Computed values

Task: estimate the rev-vdW-DF2 result for monoclinic MoW₂S₅Se (space group Cm, monoclinic).
Answer: hole effective mass (harmonic mean over directions) 0.656 m_0

Task: estimate the DFT-r2SCAN result for rhombohedral AgCu₃SO (space group R3m, rhombohedral).
Answer: hole effective mass (harmonic mean over directions) 0.685 m_0, G_Hill 9.73 GPa, E_Hill 27.71 GPa, maximum zone-centre vibrational frequency of the computational cell 571.1 cm^-1, VRH Poisson's ratio 0.424 and longitudinal wave speed c_L in a polycrystal 3.559 km s⁻¹

Task: estimate the DFT-PBE result for ScAlPb4Nb2O12 (space group Amm2) (remark: doubtful).
Answer: hole effective mass (harmonic mean over directions) 0.534 m_0

Q: What does DFT-PBEsol give for monoclinic In₂CdSe₂S₂ (space group C2, monoclinic)?
A: The hole effective mass (harmonic mean over directions) is 0.276 m_0 and the mixing enthalpy with respect to I4̄ CdIn₂Se₄ and I4̄ CdIn₂S₄ is 2.141 meV atom⁻¹.

Task: estimate the GLLB-SC result for an isolated sheet of monoclinic ordered Hf₀.₅Zr₀.₅O₂ (space group C2/m, monoclinic) (thickness of 2 layers) (remark: doubtful).
Answer: hole effective mass (harmonic mean over directions) 2.804 m_0

Task: estimate the DFT-PBEsol result for rhombohedral B₁₂AsP (space group R3m, rhombohedral) (remark: doubtful).
Answer: hole effective mass (harmonic mean over directions) 0.732 m_0

Q: What does DFT (LDA) give for Y3In2N5 (space group Immm) (remark: doubtful)?
A: The hole effective mass (harmonic mean over directions) is 0.458 m_0.

Task: estimate the PBE+D3(BJ) result for an isolated sheet of P-gold(I) bromide (thickness of 3 layers) (remark: doubtful).
Answer: hole effective mass (harmonic mean over directions) 0.509 m_0

Q: What does DFT-PBE give for orthorhombic ordered LiTa₀.₅Nb₀.₅O₃ (space group Amm2, orthorhombic)?
A: The hole effective mass (harmonic mean over directions) is 3.143 m_0.

Q: What does DFT-PBE give for tetragonal Ge₂SnN₄ (space group I4̄2d, tetragonal) (remark: doubtful)?
A: The hole effective mass (harmonic mean over directions) is 2.132 m_0.

Task: estimate the DFT (LDA) result for wurtz-stannite MnCu₂SiS₄ (remark: doubtful).
Answer: hole effective mass (harmonic mean over directions) 0.744 m_0

Q: What does AM05 give for trigonal Al₆Y₃InSc₂N₁₂ (space group P31m, trigonal)?
A: The hole effective mass (harmonic mean over directions) is 1.094 m_0.

Task: estimate the r²SCAN+D3(BJ) result for a sheet of In2TeSe (space group R3m) (2 layers).
Answer: hole effective mass (harmonic mean over directions) 1.598 m_0

Task: estimate the DFT-r2SCAN result for trigonal CdZn₂Mg₃Te₆ (space group P31m, trigonal).
Answer: hole effective mass (harmonic mean over directions) 0.338 m_0 and mixing enthalpy with respect to P3m1 MgZnTe₂ and P3m1 MgCdTe₂ -3.877 meV atom⁻¹

Task: estimate the rev-vdW-DF2 result for a sheet of AgBiOCl2 (space group Cmcm) (2 layers) (remark: doubtful: the cells may differ in a second way, such as a distortion that only some of them made, so their differences needn't come from the stated change).
Answer: hole effective mass (harmonic mean over directions) 2.093 m_0

Task: estimate the DFT-PBEsol result for monoclinic GeSnSiN₄ (space group Pm, monoclinic) (remark: doubtful).
Answer: hole effective mass (harmonic mean over directions) 1.766 m_0

Task: estimate the DFT-r2SCAN result for TaVNb2O10 (space group Cm) (remark: doubtful).
Answer: hole effective mass (harmonic mean over directions) 2.870 m_0

Task: estimate the mBJ result for monoclinic ordered ZrSn₀.₅Ge₀.₅SiN₄ (space group Pm, monoclinic) (remark: doubtful).
Answer: hole effective mass (harmonic mean over directions) 1.979 m_0

Q: What does DFT (LDA) give for monoclinic ordered In₀.₅Ga₀.₅AlO₃ (space group Cm, monoclinic)?
A: The hole effective mass (harmonic mean over directions) is 2.490 m_0 and the mixing enthalpy with respect to Cm GaAlO₃ and Cm InAlO₃ is -19.30 meV atom⁻¹.

Task: estimate the RPBE result for HfZrSiGeO8 (space group I-4m2).
Answer: hole effective mass (harmonic mean over directions) 3.008 m_0 and mixing enthalpy with respect to I4̄m2 HfZrSi₂O₈ and I4̄m2 HfZrGe₂O₈ 8.276 meV atom⁻¹

Task: estimate the PBE+D3(BJ) result for an isolated sheet of orthorhombic Sn₃PbO₄ (space group Amm2, orthorhombic) (thickness 1 layer).
Answer: hole effective mass (harmonic mean over directions) 4.441 m_0

Q: What does GLLB-SC give for tetragonal germanium monoxide (GeO) (space group P4/nmm, tetragonal)?
A: The hole effective mass (harmonic mean over directions) is 1.839 m_0.

Q: What does PBEsol+D3 give for orthorhombic ordered Mg₀.₂₅Zn₀.₇₅O (space group Amm2, orthorhombic)?
A: The hole effective mass (harmonic mean over directions) is 0.645 m_0.

Task: estimate the PBE+D3(BJ) result for hexagonal ordered In₀.₅Ga₀.₅S₀.₅Se₀.₅ (space group P6₃mc, hexagonal).
Answer: hole effective mass (harmonic mean over directions) 0.239 m_0

Task: estimate the DFT (LDA) result for an isolated sheet of α-zirconium nitride bromide (thickness of 2 layers).
Answer: hole effective mass (harmonic mean over directions) 0.449 m_0

Task: estimate the r²SCAN+D4 result for an isolated sheet of γ-gallium selenide (thickness 1 layer).
Answer: hole effective mass (harmonic mean over directions) 2.903 m_0

Task: estimate the DFT (LDA) result for an isolated sheet of β-indium monoselenide (thickness 1 layer).
Answer: hole effective mass (harmonic mean over directions) 3.558 m_0

Task: estimate the DFT (LDA) result for an isolated sheet of r-boron nitride (thickness of 3 layers).
Answer: hole effective mass (harmonic mean over directions) 1.101 m_0

Q: What does DFT-r2SCAN give for orthorhombic GeC₂O₆ (space group C222, orthorhombic) (remark: doubtful)?
A: The hole effective mass (harmonic mean over directions) is 2.215 m_0.

Task: estimate the PBEsol+D3(BJ) result for monoclinic GaAlInN₃ (space group Cm, monoclinic) (remark: doubtful).
Answer: hole effective mass (harmonic mean over directions) 0.470 m_0

Q: What does DFT-PBEsol give for Y2Sc3InN6 (space group Cm)?
A: The hole effective mass (harmonic mean over directions) is 0.547 m_0.

Q: What does DFT-PBE give for HfZrGeTiO8 (space group I-4)?
A: The hole effective mass (harmonic mean over directions) is 2.101 m_0.